Computed values

With r2SCAN+SOC, we obtain for AuCoIr₂La₆ in R3 a density of states N(E) averaged over approximately EF ± 0.4 eV of 0.780 states/eV per atom.
Calculations on a 2D slab of TaZr₂Se₅Te in Cm (thickness 1 layer) with rVV10 yield a cleavage energy of 0.42 J m⁻².
With r2SCAN, we obtain for Nb₃HfCN₂(1 0 0) surface in Imm2 (slab thickness = 11.0 Å) a computed band-gap energy of 0.00 eV.
Calculations on Ni₆PtFe₇ in P4/mmm with WC yield a density of states N(E) averaged over approximately EF ± 0.4 eV of 0.822 states/eV per atom, an electron spin polarization in an energy window around EF of -31.56 % and a maximum local spin moment of 2.622 Bohr magnetons.
With r2SCAN, we obtain for Bi substituting for V (site 1 of 3) in V5S8 in C2/m (1 in 10) a substitutional energy of 2.17 eV.
Calculations on a Li-on-Na substitution in InCa₃Na₃P₄ in P6₃mc (1 of 12 replaced) with PBEsol yield a substitutional energy of -0.21 eV.
Calculations on Au₂CaSi₂ in Fmmm with PBEsol yield a cell length a of 6.079 Å, a lattice parameter b of 6.124 Å, a c lattice constant of 10.03 Å, a volumetric mass density of 8.718 g/cm³, a nearest-neighbor distance averaged over all atoms of 2.592 Å and a mean Si–neighbor distance (5 nearest neighbors) of 2.499 Å.
With r2SCAN, we obtain for an In-on-Nb substitution (6-fold site) in Nb₃B₂ in P4/mbm (1 of 18 replaced) a density of states N(E) averaged over approximately EF ± 0.4 eV of 0.338 states/eV per atom.